A freestanding sheet of rhombohedral GeSb2SeTe3 (R3m) (1 layer) was studied in rev-vdW-DF2 (remark: doubtful), where its electron affinity equals 4.47 eV. Within DFT-PBE, a trigonal Cd2ZnS3(11-20) slab (P3m1) (4.1 Å film) is found to have an ionization potential of 6.06 eV. orthorhombic Na4Ag3AuTe2Se2 (Fmm2) was studied in PET-MAD-S 1.6 (machine-learned potential), where its volume equals 23.7 Å³ per atom. Within DFT-PBE, an orthorhombic WReCo2P2(100) slab (Pmn21) (3.8 Å film) is found to have a surface energy of 2.27 J/m². Experimentally, ZrC (B1, Fm-3m) has a Young's modulus of 400 GPa. Experimentally, ZrC (Fm-3m) has a shear modulus of 172 GPa (single crystal, 298 K, carbon-deficient, C/Zr 0.89-0.94). Within DFT-PBEsol, hexagonal ZrC (zirconium monocarbide) (P63/mmc) is found to have a shear modulus (Hill average) of 142.4 GPa, a Young's modulus (Hill average) of 355.2 GPa, an elastic constant C11 of 411.6 GPa, an elastic constant C12 of 127.5 GPa, an elastic constant C13 of 170.5 GPa and an elastic constant C33 of 347.8 GPa. The neutral copper interstitial in rhombohedral GaBP2 (R3m) (under +1% of biaxial strain in the (0001) plane ({111} on the underlying cubic axes), 28-atom cell, from the pure elements) was studied in SevenNet-0 (machine-learned potential), where its defect formation energy equals 1.46 eV. orthorhombic AlGa2P3 (Cmc21) was studied in PBE0@PBE, where its calculated smallest direct gap equals 3.034 eV. The (100) surface of WP2 (C2/m) (7.4 Å film) was studied in vdW-DF2 (remark: doubtful: it includes the strain energy of another functional's geometry), where its surface energy equals 1.18 J/m². A freestanding sheet of GaTe (gallium(II) telluride) was studied in DFT-r2SCAN, where its ionization potential equals 5.18 eV. Within PET-OMat-S+D3(BJ) (machine-learned potential), Sn substituting for Sb (site 2 of 2) in a sheet of Sb4S3Te3 (1 in 8) is found to have a substitution energy of -0.36 eV. A neutral Cd vacancy in Na2SrCdSb2 (Pmc21) (24-atom cell, from the pure elements) was studied in DFT (LDA) (remark: doubtful: it includes the strain energy of another functional's geometry), where its defect formation energy equals 1.83 eV. Within DFT-PBE, normal spinel Zn2SnO4 (Fd-3m) is found to have a volume of 12.0 Å³ per atom. Within r²SCAN+rVV10, a nitrogen dopant on an oxygen site (4-fold site) in rhombohedral Ni3SO6 (R3) (1 in 24) (remark: not the ground state) is found to have a net spin moment of the cell of 23 μB and a largest spin moment on one atom of 1.647 μB. Within LAK, Al3In3P4As2 (Cm) is found to have a hole mass (harmonic mean over directions) of 0.355 m_e. Within DFT-r2SCAN, a neutral tellurium-on-mercury antisite (site 1 of 3) in monoclinic Cd3Hg3STe5 (Cm) (36-atom cell) is found to have a calculated widest gap near the Fermi level of 0.432 eV and a calculated gap between filled and empty levels of 0.432 eV. When ZrO2 (phase not stated) is measured, the electron affinity is 2.5 eV. Within DFT-PBE, a monoclinic zirconium oxide(010) slab (10.5 Å film) is found to have an electron affinity of 1.66 eV.